At the r2SCAN+rVV10 level, a Si atom (in SiH3; bonded to 3 H, and to O and 2 Cu of the surface) of reacted Si2H6 (split into SiH3 (on Cu and O) and SiH3 (on Cu)) on clean Cu2O(111) surface (coverage 0.81 per nm²) (remark: another termination may be more stable; the surface is metastable, as it has a lower form; includes a rearrangement of the slab; other products may be lower) shows a shortest Si–H bond of 1.48 Å, a d_max(Si–H) of 1.66 Å, a length of the Si-O bond to the substrate of 1.63 Å, a smallest r(Si–Cu) to a substrate atom of 2.41 Å, a longest Si–Cu bond length to the surface of 2.75 Å and a height h above the top non-H atom of the adsorbate-free slab of 0.9 Å.

At the r2SCAN level, O vacancy with added N near the amorphous HfO2/amorphous InGa3Zn2O8 interface (1.4 Å into the amorphous InGa3Zn2O8 from interface 1) (remark: one site in one model; shallow levels aren't counted; the passivant doesn't stay bonded at the defect; includes a wider rearrangement of the stack; a more oxidized form may be more stable; its depth differs with its charge) shows a stable charge state q at EF = EV (amorphous InGa3Zn2O8) of 5 e and a stable charge state with the Fermi level at the conduction band minimum of a-InGa3Zn2O8 of 1 e.

At the HSE06//r2SCAN+rVV10 level, the reaction HCl(g) → Cl(surface) + 1/2 H2(g) on germanium (111) surface, fully chlorine-terminated with one Cl per top Ge atom, after adsorbing 4.8 Cl per nm² (1.25 nm² cell) (remark: r2SCAN+rVV10 missed its lab check on metals; a rebuilt layer, which a real surface needn't reach) shows a ΔEr averaged over coverage from 0 to this value of 0.10 eV.

According to r2SCAN, Zn-Si co-doped h-BN-like GaN (8.33% Zn, 8.33% Si of cation sites), constrained to be planar (clamped to the wurtzite phase's (0001) plane at 0% biaxial strain, one quasi-random Ga40Zn4Si4N48 cell) (remark: not checked against measurements) has an a-axis lattice constant of 3.169 Å and a cell parameter c of 5.055 Å.

According to LAK on r2SCAN geometries, a Ga atom (bonded to 4 O; 3.36 Å from the defect) at an O vacancy (charge +2; the missing O was bonded to 2 Ga and 1 Zn; nearest metals Ga at 1.7 Å, Ga at 2.0 Å, Zn at 2.3 Å, Ga at 2.6 Å and Ga at 2.7 Å) in a-Ga-Zn-O (cation ratio Ga:Zn = 1:1) (remark: such values missed their lab check; a learned potential made the glass) has a ⁷¹Ga quadrupolar coupling constant C_Q of -24.3 MHz.

According to r2SCAN+rVV10, a Sn atom (in C8H25N4Sn; bonded to 4 N, and to N of the surface) of reacted Sn(NMe2)4 (turned into C8H25N4Sn (with H from the slab, on Hf and N)) on aminated m-HfO2(001) with 3.8 bridging NH2/nm² and 3.8 bridging OH/nm² (coverage 0.95 per nm²) (remark: the surface is metastable, as it has a lower form; other products may be lower) has a shortest Sn–N bond of 2.08 Å, a d_max(Sn–N) of 2.28 Å, a length of the Sn-N bond to the substrate of 2.22 Å and a height h above the top non-H atom of the adsorbate-free slab of 2.0 Å.

According to RPBE on r2SCAN geometries, a La atom occupying a Ta lattice site in tantalum diboride [P6/mmm, #191] (remark: not checked against measurements) has a La impurity formation energy, referenced to bulk La and bulk Ta of 3.20 eV.

According to HSE06 (relaxed in HSE06), F on O's site in amorphous In-Ga-Zn oxide (In:Ga:Zn = 3:1:1) (at an O site originally bonded to In at 2.10 Å, In at 2.18 Å, In at 2.23 Å, In at 2.40 Å, Fermi level at the conduction band minimum, against ½F2 and ½O2) (remark: a learned potential made the glass; not checked against measurements; one site in one model; includes a lasting rearrangement of the glass) has an E^f (q = +1) of -1.06 eV.

At the HISS level, Si in place of C close to the boundary between the SiO2 film and the 4H-SiC(1-100) substrate (0.2 Å into the amorphous SiO2 from interface 2, at a site bonded to 1 O + 3 Si) (remark: one site in one model; one charge is only metastable; the same calculation in HSE06 missed its lab check) shows a (0/-1) charge transition level above the VBM of 4H-SiC of 4.07 eV and a (-1/-2) charge transition level above the VBM of 4H-SiC of 4.52 eV.

At the HSE06 on r2SCAN geometries level, interstitial B at the core of the basal 90° Shockley partial dislocation with Si core atoms in carborundum [P63mc, #186] (4H polytype, Burgers vector 1/3⟨1-100⟩, line along ⟨11-20⟩, glide plane (0001), core structure: glide set, with the single-period reconstruction, one defect per 12.3 Å of line) (remark: the same calculation in r2SCAN missed its lab check in Si) shows a binding energy to the dislocation in charge state +1 (positive = attractive) of 2.95 eV and a binding energy to the dislocation in charge state -1 (positive = attractive) of 4.69 eV.

According to LAK with a full core hole on r2SCAN geometries, the mean spectrum of 8 random O atoms in a-In-Ga-O (cation ratio In:Ga = 3:1) (defect-free, quenched sample 5, 1 eV broadening, energy scale calibrated to ZnO's measured peak) (remark: such values missed their lab check; a learned potential made the glass) has a X-ray absorption onset E_onset at the O K edge (0.25 Mb criterion) of 531.75 eV, a centroid energy of the O K-edge absorption spectrum between 528 and 548 eV of 538.33 eV, an E_peak (O K-edge XAS, peak 1 of 2) of 533.8 eV and an O K-edge absorption peak energy (2nd of 2 peaks) of 536.7 eV.

At the r2SCAN+rVV10 level, the band of the Si-O stretch of O bonded to Al and Si (mixed with the bend of OH bonded to Al and Si; one mode per cell) at the reacting site after the step O-SiMe3* + AlMe2(OiPr) → O-AlMe(OiPr)* + SiMe4 (earlier: SiMe3(NMe2) binds at O-H and loses NMe2 as HNMe2) on (101) surface of α-cristobalite SiO2 with 4.9 Q³ silanols/nm² (1.6 nm² cell) (remark: not checked against measurements; the product may have lower forms) shows an integrated IR absorption intensity per cell, polarised along the surface normal of 47 km/mol.

At the HSE06-D3(BJ)//r2SCAN+rVV10 level, the ligand transfer F* + AlCl2(CH3) → Cl* + AlFCl(CH3), which hands Cl to a top Hf atom (originally bonded to 6 F) on (100) HfF4 (1.52 nm² cell) (remark: not checked against measurements) shows an adsorption energy of the unreacted molecule (negative = exothermic) of -1.72 eV, a reaction energy from the separated reactants to the separated products of -0.02 eV, a reaction energy with products still adsorbed, relative to the separated reactants of -1.85 eV and a desorption energy of the volatile product of 1.83 eV.

At the LAK on r2SCAN geometries level, ZnSe (space group F-43m) doped with 3.4×10²⁰ cm⁻³ Br occupying 1.56% of the Se sublattice (periodic array of neutral dopants, at the undoped r2SCAN lattice, no spin-orbit coupling) (remark: not checked against measurements) shows an electron–dopant scattering potential (rms matrix element × cell volume) for states 0.48 Å⁻¹ apart and 0.94 eV from the band edge of 85 eV Å³.

According to r2SCAN+rVV10, ClF3 on unpassivated, bare Al(111) (coverage 0.91 per nm², reacted: split into Cl (on Al) and 3 × F (on Al), 3 Cl-F bonds opened) (remark: this method missed its lab check) has a reactive chemisorption energy, gas-phase reference (negative = exothermic) of -12.90 eV.

According to HSE06, a N atom occupying an O lattice site in C-type scandium(III) oxide (net spin 1 μB at charge +4 and 2 μB at charge +3, in a metastable form at charge +4) (remark: may be a broken-symmetry spin state; one charge is never the lowest (negative U); an unsure charge correction; one charge would lose its carrier to a band; the carrier changes its orbital on the way; from an extrapolated curve; such barriers missed their lab check, and real ones can be far lower) has a height of the crossing point above the initial-state minimum in the configuration coordinate diagram, hole capture at q = +3 of 0.31 eV.